{"compound": "Mg2Zn3S4Se", "space_group": "Cm, #8", "system": "(010) slab, 5.9 Å film", "method": "HSE", "nearest-neighbor distance averaged over all atoms [angstrom]": 2.325, "geometric slab thickness excluding atomic radii [angstrom]": 4.318, "minimum interatomic distance [angstrom]": 2.258}
{"compound": "NbVO5", "space_group": "Pnma", "system": "Mn substituting for Nb, 1 in 4", "method": "r²SCAN", "length of lattice vector a [angstrom]": 11.73, "cell length b [angstrom]": 5.484, "lattice constant c [angstrom]": 6.860, "mean dopant-site bond length (CN = 6) [angstrom]": 1.854, "volumetric strain based on volume per atom [%]": -4.425}
{"compound": "Ca2IrSi", "space_group": "R3m, #160", "system": "neutral V_Si, 28-atom cell", "method": "r²SCAN", "mean density of states in a window of roughly ±0.4 eV centred on EF [states/eV per atom]": 0.620}
{"compound": "Hg3ZrS2Cl6", "space_group": "P2_1/c, #14", "system": "neutral Cl_S, 48-atom cell", "method": "CAM-B3LYP", "remark": "doubtful", "calculated widest gap in the density of states around EF [eV]": 3.967, "calculated ε(lowest unoccupied) − ε(highest occupied) [eV]": 3.967}
{"compound": "Ca2IrB", "space_group": "R3m, #160", "system": "neutral V_Ir, 28-atom cell", "method": "LAK", "mean density of states in a window of roughly ±0.4 eV centred on EF [states/eV per atom]": 0.556}
{"compound": "Sr2Cu2Zn", "space_group": "Immm", "system": "(100) surface, 4.2 Å film", "method": "GGA-PBEsol", "work function Φ [eV]": 2.55}
{"compound": "Na4BrI3", "space_group": "Pm-3m, #221", "method": "HSE", "calculated widest gap in the density of states around EF [eV]": 4.798, "calculated ε(lowest unoccupied) − ε(highest occupied) [eV]": 4.798}
{"compound": "RbCl2F", "space_group": "Cm, #8", "system": "O_F, 1 in 9", "method": "SevenNet-0 (machine-learned potential)", "energy of substitution [eV]": 1.83}
{"compound": "WMo4S10", "space_group": "Cm, #8", "system": "2D form, 1 layer", "method": "BEEF-vdW", "remark": "doubtful: it includes the strain energy of another functional's geometry", "formation energy [eV/atom]": -0.85}
{"compound": "VW4Si10", "space_group": "Fmmm, #69", "system": "(010) slab, 7.8 Å film", "method": "r²SCAN", "nearest-neighbor distance averaged over all atoms [angstrom]": 2.518, "geometric slab thickness excluding atomic radii [angstrom]": 6.342, "minimum interatomic distance [angstrom]": 2.448}
{"compound": "RhPtCu2", "space_group": "R3m, #160", "method": "GGA-PBEsol", "lowest zone-center optical phonon frequency (negative if imaginary) [1/cm]": 55.60}
{"compound": "ScHfN2", "space_group": "R-3m, #166", "system": "(11-20) slab, 6.3 Å film", "method": "HSE12s", "calculated energy band gap [eV]": 0.00}
{"compound": "Y5Ni2Bi", "space_group": "Fmmm", "method": "GGA-PBEsol", "mean density of states in a window of roughly ±0.4 eV centred on EF [states/eV per atom]": 1.039}
{"compound": "Tl2TcF6", "space_group": "P-3m1, #164", "method": "v2-sregTM", "remark": "doubtful: the average over energy may be far from the value at the Fermi level itself, and can even change the other way", "mean density of states in a window of roughly ±0.4 eV centred on EF [states/eV per atom]": 0.925}
{"compound": "InGaAlN3", "space_group": "P6_3mc, #186", "system": "Ti_In, 1 in 8", "method": "r2SCAN+rVV10", "calculated widest gap in the density of states around EF [eV]": 1.169, "calculated ε(lowest unoccupied) − ε(highest occupied) [eV]": 0.000}
{"compound": "NaRuPb2O6", "space_group": "P2_1/c, #14", "system": "(001) slab, 16.1 Å film", "method": "r²SCAN", "specific surface energy [J m⁻²]": 0.65}
{"compound": "Hf2Nb2TiC5", "space_group": "R3m", "system": "neutral Hf vacancy (site 2 of 2), 40-atom cell", "method": "r2SCAN-L", "mean density of states in a window of roughly ±0.4 eV centred on EF [states/eV per atom]": 0.240}
{"compound": "Mg3Sc4Rh", "space_group": "P4/mmm", "method": "r²SCAN", "length of lattice vector a [angstrom]": 3.344, "lattice constant c [angstrom]": 15.43}
{"compound": "manganese(II) carbonate (MnCO3)", "space_group": "P2/c, #13", "system": "neutral V_Mn, 40-atom cell", "method": "GGA-PBEsol", "remark": "not the ground state", "total spin magnetic moment of the cell [Bohr magnetons]": 33, "largest single-site spin moment (m_max) [Bohr magnetons]": 4.286}
{"compound": "CsRbPdSe2", "space_group": "Imm2, #44", "method": "vdW-DF-cx", "remark": "doubtful: it includes the strain energy of another functional's geometry", "formation energy [eV/atom]": -0.91}
{"compound": "ScHfIrPd", "space_group": "F-43m, #216", "system": "(110) slab, 4.6 Å film", "method": "GGA-PBEsol", "specific surface energy [J m⁻²]": 1.54}
{"compound": "BaGa3", "space_group": "P6_3/mmc, #194", "system": "(10-11) slab, 14.5 Å film", "method": "HSE", "work function Φ [eV]": 3.55}
{"compound": "Pd5Sn", "space_group": "Cmmm, #65", "system": "neutral Sn_Pd (site 1 of 3), 36-atom cell", "method": "r2SCAN+D3(BJ)-ATM", "mean density of states in a window of roughly ±0.4 eV centred on EF [states/eV per atom]": 0.552}
{"compound": "Au8Ag3In2", "space_group": "Cmmm, #65", "system": "(110) slab, 14.0 Å film", "method": "GGA-PBEsol", "specific surface energy [J m⁻²]": 0.90}
{"compound": "ZrTiTa2Si8", "space_group": "Amm2, #38", "system": "neutral V_Si (next to 4 Si, 2 Ta and 2 Ti), 36-atom cell", "method": "r²SCAN", "mean density of states in a window of roughly ±0.4 eV centred on EF [states/eV per atom]": 0.330}
{"compound": "TiMnRh2", "space_group": "P4/mmm, #123", "system": "(110) slab, 4.3 Å film", "method": "HSE", "remark": "doubtful", "mean density of states in a window of roughly ±0.2 eV centred on EF [states/eV per atom]": 0.488, "spin polarisation of the electronic states near the Fermi level [%]": -3.28}
{"compound": "D022 niobium trialuminide", "space_group": "I4/mmm, #139", "system": "Co_Al (site 2 of 2), 1 in 27", "method": "LDA", "remark": "doubtful", "total spin magnetic moment of the cell [Bohr magnetons]": 1.275}
{"compound": "magnesium chromate (MgCrO4)", "space_group": "C2/m, #12", "system": "N_O (site 3 of 5), 1 in 32", "method": "HSE", "length of lattice vector a [angstrom]": 9.943, "cell length b [angstrom]": 9.157, "lattice constant c [angstrom]": 6.760, "d_avg (doped site to nearest atom) [angstrom]": 1.701, "volumetric strain based on volume per atom [%]": 0.538}
{"compound": "MnFeCo2Ni4", "space_group": "P-4m2", "method": "r²SCAN", "mean density of states in a window of roughly ±0.4 eV centred on EF [states/eV per atom]": 0.695, "spin polarisation of the electronic states near the Fermi level [%]": -54.21, "largest single-site spin moment (m_max) [Bohr magnetons]": 3.547}
{"compound": "RuPt", "space_group": "R-3m, #166", "system": "(11-20) slab, 6.8 Å film", "method": "LDA", "remark": "doubtful: it includes the strain energy of another functional's geometry", "specific surface energy [J m⁻²]": 2.92}
{"compound": "ScBiS2", "space_group": "C2/c", "method": "GGA-PBEsol", "V/N [Å³/atom]": 23.9}
{"compound": "Nb6MoCr", "space_group": "I4/mmm, #139", "system": "(100) slab, 9.0 Å film", "method": "r²SCAN", "remark": "doubtful: the cells may be in different spin or electronic states, so their differences needn't come from the stated change", "mean density of states in a window of roughly ±0.2 eV centred on EF [states/eV per atom]": 1.031}